Simulation summary

With r2SCAN meta-GGA, we obtain for Cl at the (11-23)[1-100] symmetric tilt grain boundary in hcp Ru (one solute atom per 0.83 nm²) (remark: not checked against measurements; the host has moments that may be an artifact) a surface binding energy of the solute relative to a substitutional site in bulk Ru, negative for binding, at the most stable site on either fracture surface of -6.67 eV.